DFT results

Q: What does HSE06 hybrid DFT give for Hf4ScN4(001) (I4/m) (6.7 Å thick layer)?
A: The work function is 2.2 eV.

Q: What does PET-OMat-S (machine-learned potential) give for Ge substituting for Al in Zr5AlPb2 (C2/c) (1 in 4)?
A: The substitution energy is -1.0 eV.

Q: What does HSE06 hybrid DFT give for Sn on the Al site (Sn_Al) (next to 6 Al, 3 Ta and 3 Zr) in Al2Ta3Zr3C4 (P3m1) (1/6 substitution)?
A: The density of states within about 0.4 eV of the Fermi level is 0.259 states/eV per atom.

Q: What does DFT (PBEsol) give for ordered VNi4Al0.5Ga0.5 (P-1) (remark: doubtful: it relaxed to a cell whose proportions differ from the given one's by over 8%)?
A: The bulk modulus is 213 GPa.

Task: estimate the DFT (PBEsol) result for ordered Hf0.5Zr0.5MoSi (Pmn21).
Answer: formation energy -0.8 eV/atom

Q: What does r2SCAN+D3(BJ) give for a neutral missing N atom (v_N) (site 5 of 7) in AlGa6N7 (Cm) (vs. pure elements, 28 atoms/cell)?
A: The formation energy is 4.3 eV.

Q: What does DFT (PBEsol) give for Hg on the Ga site (Hg_Ga) in GaCoRuGe (F-43m) (1/8 substitution)?
A: The density of states within about 0.4 eV of the Fermi level is 0.479 states/eV per atom.

Task: estimate the DFT (PBEsol) result for Sn on the As site (Sn_As) in Ni2LaBaAs2 (P-3m1) (1/8 substitution).
Answer: substitution energy 1.6 eV

Q: What does PET-OMat-S (machine-learned potential) give for Y3PTe2 (P-3m1)?
A: The lowest optical phonon at the zone centre (negative if imaginary) is 81.10 cm⁻¹.

Task: estimate the DFT (PBEsol) result for ordered Cd0.5Hg0.5S(11-20) (P3m1) (4.1 Å thick layer).
Answer: mean distance to the nearest neighbour 2.432 Å, distance between the film's outermost nuclei 2.474 Å and shortest distance between two atoms 2.423 Å

Task: estimate the r2SCAN meta-GGA result for PbInHf6 (P-6m2).
Answer: elastic Debye temperature 216.1 K

Task: estimate the r2SCAN meta-GGA result for a neutral missing Pt atom (v_Pt) (13-fold site) in PdPt2Ge (Fmmm) (vs. pure elements, 32 atoms/cell).
Answer: formation energy 0.8 eV